Simulation summary

1. Mn₄Fe₂GaGe (space group Pmmm): PET-OMat-S (machine-learned potential) (remark: doubtful: it relaxed to a cell whose proportions differ from the given one's by over 8%) lowest optical phonon frequency at Γ (imaginary shown as negative) 132.5 cm-1
2. C₈H₁₈N₂O₄ (space group C2/m), under an applied pressure of 6 GPa: HSE06+D3(BJ) lowest optical phonon frequency at Γ (imaginary shown as negative) -103.2 cm-1
3. Co4PdPt3 (space group P-6m2): EAM (force field) lowest optical phonon frequency at Γ (imaginary shown as negative) 84.23 cm-1
4. LuIrAl (space group P6̄2m), biaxially strained by -3.6% in the (0001) plane, cell otherwise fixed: DFT (PBEsol) lowest optical phonon frequency at Γ (imaginary shown as negative) 86.98 cm-1
5. Ta₂PtAl₃ (space group R3̄m): MACE-MPA-0 (machine-learned potential) lowest optical phonon frequency at Γ (imaginary shown as negative) 58.43 cm-1
6. YSc₂GaC (space group P4/mmm): MACE-MPA-0 (machine-learned potential) lowest optical phonon frequency at Γ (imaginary shown as negative) 113.8 cm-1
7. C₈H₃₂N₄O₁₆P₄ (space group I4̄): SevenNet-l3i5+D3(BJ) (machine-learned potential) lowest optical phonon frequency at Γ (imaginary shown as negative) 43.98 cm-1
8. C₂₆H₁₂Se₈ (space group P1̄): r2SCAN+D3(BJ) lowest optical phonon frequency at Γ (imaginary shown as negative) 23.92 cm-1
9. Ti₃ZnIn₂ (space group P4/mmm): DFT (PBEsol) lowest optical phonon frequency at Γ (imaginary shown as negative) 80.24 cm-1
10. WCu₂Co (space group R3̄m): PET-OMat-S (machine-learned potential) lowest optical phonon frequency at Γ (imaginary shown as negative) 75.87 cm-1
11. Ba₃GaO₄F (space group I4/mcm): SevenNet-l3i5 (machine-learned potential) lowest optical phonon frequency at Γ (imaginary shown as negative) 24.91 cm-1
12. B₁₃O₂ (space group R3̄m): MACE-MPA-0 (machine-learned potential) (remark: doubtful: it relaxed to a cell whose proportions differ from the given one's by over 8%) lowest optical phonon frequency at Γ (imaginary shown as negative) -436.7 cm-1
13. TlAgSe (space group P4/nmm): rev-vdW-DF2 lowest optical phonon frequency at Γ (imaginary shown as negative) 31.53 cm-1
14. Sn₅Mg₂Se₃Te₄ (space group Imm2): PET-OMAD-S (machine-learned potential) lowest optical phonon frequency at Γ (imaginary shown as negative) -95.34 cm-1
15. ordered CdMnSe₀.₅Te₁.₅ (space group P3m1): MACE-MPA-0 (machine-learned potential) lowest optical phonon frequency at Γ (imaginary shown as negative) 22.96 cm-1
16. C₄H₁₀Br₂CuN₁₀ (space group P1̄), under an applied pressure of 4 GPa: rVV10 lowest optical phonon frequency at Γ (imaginary shown as negative) 68.24 cm-1